[r2SCAN] cubic YAl₃N₄ (P-43m, no. 215), (221) facet (remark: may be polar): surface energy γ = 1.87 J m⁻²
[r²SCAN+rVV10] monoclinic ScO₂ (scandium dioxide) (C2/m, no. 12), (201) facet: surface energy γ = 1.28 J m⁻²
[r2SCAN] Ti3GeN (Cmcm), (131) surface: surface energy γ = 2.10 J m⁻²
[r2SCAN] HfNi5 (F-43m), (110) surface: surface energy γ = 2.43 J m⁻²
[r2SCAN] cubic boron monophosphide, (331) facet (remark: may be polar): surface energy γ = 2.42 J m⁻²
[r2SCAN] tetragonal Ta₂CoB₂ (P4/mbm, no. 127), (100) facet: surface energy γ = 3.39 J m⁻²
[r2SCAN] hexagonal CaPt₂B (P6₂22, no. 180), (11-21) facet: surface energy γ = 1.40 J m⁻²
[r2SCAN] orthorhombic LiAgF₃ (Cmmm, no. 65), (131) facet (remark: may be polar): surface energy γ = 0.44 J m⁻²
[r²SCAN+rVV10] rhombohedral Li₅Zr₃Se₈ (R-3m, no. 166), (01-15) facet: surface energy γ = 0.60 J m⁻²
[r2SCAN] half-Heusler MnPtSn (F-43m, no. 216), (311) facet: surface energy γ = 1.29 J m⁻²
[r2SCAN] Cr4AlGeC2 (P-6m2), (10-11) surface: surface energy γ = 1.81 J m⁻²
[r2SCAN] orthorhombic Sc₄Pt₇Si₂ (Pbam, no. 55), (101) facet: surface energy γ = 1.84 J m⁻²
[r2SCAN] orthorhombic ordered CuTe₀.₅S₀.₅ (Pca2₁, no. 29), (100) facet: surface energy γ = 0.26 J m⁻²
[r2SCAN] orthorhombic CaNi₃Zn₂ (Cmmm, no. 65), (041) facet, spin-restricted: surface energy γ = 1.50 J m⁻²
[r2SCAN] tetragonal NaIn₈ (I4/mmm, no. 139), (301) facet: surface energy γ = 0.34 J m⁻²
[r2SCAN] TaNiB2 (Pnma), (101) surface, no spin: surface energy γ = 3.09 J m⁻²
[r2SCAN] orthorhombic distrontium silicate, (013) facet: surface energy γ = 0.99 J m⁻²
[r2SCAN] HfNb6Mo2 (C2/m), (100) surface: surface energy γ = 2.48 J m⁻²
[r2SCAN] PbSb2O6-type calcium metaantimonate, (0001) facet: surface energy γ = 0.92 J m⁻²
[r²SCAN+rVV10] wülfingite (zinc dihydroxide), (103) facet: surface energy γ = 0.85 J m⁻²
[r2SCAN] monoclinic LaCoO₃ (lanthanum cobaltate) (C2/c, no. 15), (10-2) facet: surface energy γ = 1.24 J m⁻²
[r²SCAN+rVV10] tetragonal Li₂HgSnSe₄ (I-42m, no. 121), (211) facet: surface energy γ = 0.56 J m⁻²
[r2SCAN] cubic NaCu₃Ni₄O₁₂ (Im-3, no. 204), (100) facet: surface energy γ = 1.73 J m⁻²
[r2SCAN] tetragonal Ca₅Si₃F (I4/mcm, no. 140), (112) facet: surface energy γ = 0.75 J m⁻²